DFT results

Crystal & System & Theory & Remark & Result \\
\hline
In–O bond cleavage in In(OH)$_{2}$(H$_{2}$O)-OIn(OH)$_{2}$(H$_{2}$O) (a cluster model of In$_{2}$O$_{3}$) by H$_{2}$PO$_{4}$⁻ in aqueous solution & 1 M etchant, 3 more waters treated explicitly, bond from the metal to the incoming group forms first & PBE0-D3(BJ)/SMD//B3LYP-D4 & this method missed its lab check; the metal has fewer neighbors than in many solids, so may react far more easily than its film; the metal may hold too few waters; ωB97M-V's barriers on metals are below measured ones; forms with a further bridge, which can be much lower, were left out & Gibbs free energy of activation ΔG‡ at 25 °C for the greatest climb from the reactants or any previously reached minimum 43.3 kJ/mol; log10 of the per-bond transition state theory rate in s⁻¹ at 25 °C in 1 M etchant 5.2 \\
a parallel bilayer of WSe2 sliding from AbA BcB to AbA CaC stacking & under a vertical pressure of 4 GPa, sites lettered from the bottom, anions in capitals & r²SCAN+rVV10 & not checked against measurements & a (fixed at the monolayer value) 3.303 Å; change in the electrostatic potential step (top vacuum minus bottom vacuum) 189.4 mV; switchable 2D polarization (half the absolute change in out-of-plane dipole moment per unit area) 0.838 pC/m; sliding energy barrier 37.66 meV per unit cell; activation energy per unit area for layer sliding 3.986 meV/Å²; maximum lateral force per unit area during interlayer sliding 1046 MPa \\